DFT results

r2SCAN+U predicts that NiFe2(PO4)3 [R-3c] has an electrons per atom (filled shells, O 2p) of 5.1 and a band centre from the Fermi level (filled shells, O 2p) of -2.97 eV.